compound; symmetry; case; theory; remark; result
Nb1 O12 P3 Zr1; R3c; -; DFT (r2SCAN); -; "rms displacement at 298 K (O, c) 0.124 Å; rms displacement at 298 K (O, perpendicular to c) 0.121 Å"
Mn1 O6 Ta1 W1; P4_2nm; temp. 600 K; r2SCAN+U; -; "frequency below which heat is carried (50%) 62 cm-1; frequency below which heat is carried (90%) 233 cm-1"
Ag4 K2 S3; C2/m; -; r2SCAN+SOC; The undoped crystal's own electrons and holes change the coefficient by 10 μV/K or more up to 10¹⁹ per cm³ at 600 K and up to 10¹⁹ at 900 K, and the second set's often at heavier doping and lower temperature too. Those values hang on the gap, and on giving electrons and holes the same relaxation time. r2SCAN usually makes a gap too narrow. HSE06 gives these bands a gap of 0.88 eV; "undoped carriers of each sign (300 K) 7.4e+15 per cm³; undoped carriers of each sign (600 K) 9.1e+17 per cm³; undoped carriers of each sign (900 K) 6.3e+18 per cm³"
CaGeSe2; Pm; holes; r2SCAN+SOC; The undoped crystal's own electrons and holes change the coefficient by 10 μV/K or more up to 10¹⁸ per cm³ at 900 K, and the second set's often at heavier doping and lower temperature too. Those values hang on the gap, and on giving electrons and holes the same relaxation time. r2SCAN usually makes a gap too narrow. HSE06 gives these bands a gap of 1.05 eV; "highest power factor over relaxation time (300 K) 8.9 ×10¹⁰ W/(m K² s); highest power factor over relaxation time (600 K) 28 ×10¹⁰ W/(m K² s); highest power factor over relaxation time (900 K) 57 ×10¹⁰ W/(m K² s)"
Cd1 Ga4 S1 Sb4; R3m; temp. 300 K; r2SCAN+rVV10; -; "lattice thermal conductivity within one 100 nm grain (a) 6.6 W/(m K); lattice thermal conductivity within one 100 nm grain (b) 6.6 W/(m K); lattice thermal conductivity within one 100 nm grain (c) 3.1 W/(m K)"
F4 Ni1 Sr1; Cmc2_1; -; r2SCAN+U and HSE06; -; static dielectric constant 9.6
laihunite (Fe3Si2O8); -; -; r2SCAN+U; -; "rms displacement along one axis at 0 K (Fe) 0.040 Å; rms displacement along one axis at 0 K (Si) 0.041 Å; rms displacement along one axis at 0 K (O) 0.054 Å"
Al2 S2 Se1; I4_1md; CB electrons; HSE06+SOC; -; "Seebeck coefficient at 600 K (doping 1e+18 per cm³) -460 μV/K; Seebeck coefficient at 600 K (doping 1e+19 per cm³) -266 μV/K; Seebeck coefficient at 600 K (doping 1e+20 per cm³) -104 μV/K"
Au1 Cu1 In2 Se4; I-42m; holes; r2SCAN+SOC; The undoped crystal's own electrons and holes change the coefficient by 10 μV/K or more up to 10¹⁹ per cm³ at 300 K, up to 10²⁰ at 600 K and up to 10²⁰ at 900 K, and the second set's often at heavier doping and lower temperature too. Those values, of which some even have their sign reversed, hang on the gap, and on giving electrons and holes the same relaxation time. r2SCAN usually makes a gap too narrow. HSE06 gives these bands a gap of 0.22 eV; "highest power factor over relaxation time (300 K) 12 ×10¹⁰ W/(m K² s); highest power factor over relaxation time (600 K) 37 ×10¹⁰ W/(m K² s); highest power factor over relaxation time (900 K) 62 ×10¹⁰ W/(m K² s)"
In2S3 (indium sulfide); Cm; -; r2SCAN+rVV10 and r2SCAN; -; "strongest infrared line 238 cm-1; strongest infrared line's intensity 444 km/mol; total infrared intensity 1906 km/mol; highest polar longitudinal frequency 331 cm-1"
MgCu2-type ZrFe2; -; -; DFT-PBEsol; -; resistivity at 300 K 26.0 μΩ cm
La2FeSbO7; Imma; -; r2SCAN+U; -; "rms displacement at 298 K (La, a) 0.070 Å; rms displacement at 298 K (La, b) 0.088 Å; rms displacement at 298 K (La, c) 0.084 Å; rms displacement at 298 K (Fe, a) 0.073 Å; rms displacement at 298 K (Fe, b) 0.068 Å; rms displacement at 298 K (Fe, c) 0.068 Å"
Hf1 Mg1 S6 Sc2; R3; holes; r2SCAN+SOC; -; "Seebeck coefficient at 300 K (doping 1e+18 per cm³) 476 μV/K; Seebeck coefficient at 300 K (doping 1e+19 per cm³) 287 μV/K; Seebeck coefficient at 300 K (doping 1e+20 per cm³) 139 μV/K; Seebeck coefficient at 300 K (doping 1e+21 per cm³) 60 μV/K"
SrMnP2O7; P21/c; -; r2SCAN+U; -; "rms displacement along one axis at 298 K (Sr) 0.089 Å; rms displacement along one axis at 298 K (Mn) 0.090 Å; rms displacement along one axis at 298 K (P) 0.076 Å; rms displacement along one axis at 298 K (O) 0.102 Å"
MnZrSe4; C2/m; at 300 K; r2SCAN+rVV10; -; "cubic forces at classical thermal displacements percent of harmonic 19; four phonon percent of heat carrying phonons scattering 9; tunnelling percent of conductivity 3"
O4 S3 Y4; Amm2; temp. 600 K; DFT (r2SCAN); -; "frequency below which heat is carried in 100 nm grains (50%) 91 cm-1; frequency below which heat is carried in 100 nm grains (90%) 401 cm-1"
VTe (vanadium monotelluride); P4/nmm; -; r2SCAN+rVV10; without LO-TO splitting; highest zone-center phonon 299 cm-1
Ca3Si3O8(OH)2; P-1; electrons; HSE06+SOC; -; "Seebeck coefficient at 600 K (doping 1e+18 per cm³) -487 μV/K; Seebeck coefficient at 600 K (doping 1e+19 per cm³) -292 μV/K; Seebeck coefficient at 600 K (doping 1e+20 per cm³) -119 μV/K"
Ni1 O6 Te1 Zr1; P-31c; temp. 300 K; r2SCAN+U; -; "median free path (heat carriers) 22 nm; median speed (heat carriers) 3.1 km/s; median lifetime (heat carriers) 6.5 ps"
K1 Ni1 O9 P3; R3; -; r2SCAN+U and HSE06; -; "elastic constant (C11) 91.3 GPa; elastic constant (C12) 31.7 GPa; elastic constant (C13) 8.4 GPa; elastic constant (C33) 89.4 GPa; elastic constant (C44) 39.8 GPa; elastic constant (C14) 1.0 GPa"
GaTe; R-3m; at 600 K; r2SCAN+rVV10; -; "median free path (heat carriers) 40 nm; median speed (heat carriers) 1.8 km/s; median lifetime (heat carriers) 20 ps"
Y3TaO7; Cmcm; holes; r2SCAN+SOC; -; "Seebeck coefficient at 600 K (doping 1e+18 per cm³) 686 μV/K; Seebeck coefficient at 600 K (doping 1e+19 per cm³) 488 μV/K; Seebeck coefficient at 600 K (doping 1e+20 per cm³) 294 μV/K; Seebeck coefficient at 600 K (doping 1e+21 per cm³) 129 μV/K"
Ag1 In1 O4 Pd1; Imma; -; DFT (r2SCAN); -; "vibrational free energy (50 K) 60 meV/atom; vibrational free energy (100 K) 58 meV/atom; vibrational free energy (200 K) 47 meV/atom; vibrational free energy (298 K) 28 meV/atom; vibrational free energy (600 K) -67 meV/atom; vibrational free energy (1000 K) -250 meV/atom"
O11 P2 Sr1 Ta2; R-3m; holes; r2SCAN+SOC; -; "highest power factor over relaxation time (300 K) 25 ×10¹⁰ W/(m K² s); highest power factor over relaxation time (600 K) 26 ×10¹⁰ W/(m K² s); highest power factor over relaxation time (900 K) 28 ×10¹⁰ W/(m K² s)"